Computed values

Compound; Space group; Case; Method; Result
(010)-oriented monoclinic SnCd30Se21S11 surface; Cm; -; r²SCAN; E_surf 0.40 J/m²
orthorhombic In2CdGeN4; Pmn21; -; HSE06; "calculated minimum direct energy gap 1.40 eV; calculated energy gap including spin-orbit interaction 1.40 eV"
KSiON; P212121; -; HSE06; calculated minimum direct energy gap 4.64 eV
orthorhombic Co2Tc4Ti5; Cmcm; -; r²SCAN; "maximum on-site magnetic moment 1.14 μB; volume magnetization μ0M 0.00 T; absolute value of the spin polarization at EF 0.00 %; energy advantage of parallel spin alignment over the best alternative arrangement -20 meV per magnetic atom"
orthorhombic Mo7S13; Pmn21; -; HSE06; calculated minimum direct energy gap 0.49 eV
cubic CaNaP; F-43m; -; r²SCAN; bulk elastic modulus 40 GPa
tetragonal NiHf2Ge2PS; P4/nmm; -; r²SCAN; "shear modulus G 95 GPa; modulus of elasticity 234 GPa"
tetragonal HgMo3Nb3; P4/nmm; -; r²SCAN; "density ρ 10.42 g/cc; energy relative to competing phases 88 meV per atom; E_coh 5.26 eV per atom; DOS at EF 0.86 per eV per atom"
LiCaLu31O46; P1; -; r²SCAN; magnetization M 0.00 μB per atom
monoclinic Mg4CsB3N6; C2/m; -; r²SCAN; mean atomic volume 14.9 A^3/atom
tetragonal BeZnMg2Te4; I-4; -; derived from a search for surface states (r²SCAN+rVV10); semi-local surface gap normalised to the bulk value, Eg,surf/Eg,bulk 96 %
(103)-oriented tetragonal Ir2Os surface; I4/mmm; -; r²SCAN+rVV10; WF 5.55 eV
orthorhombic FeMnCaO4; Pnma; -; r²SCAN+U; formation energy -2.28 eV per atom
rhombohedral cadmium zirconate; R-3; -; HSE06; calculated E_gap 4.77 eV
hexagonal germanium diiodide; P63/m; H interstitial; the study of a defect (r²SCAN+rVV10, against HSE06's band edges); "mid-gap defect formation energy in the most favourable chemical-potential limit 1.50 eV; formation energy of H_i⁺ at the VBM 1.31 eV"
(103)-oriented tetragonal Ni3LaGe3 surface; P4/nmm; spin polarisation off; r²SCAN; E_surf 1.04 J/m²